formula	space group	theory	mean atomic volume [Å^3/atom]
Cs2 O2 Zn1	Ibam, no. 72	HSEsol	21.7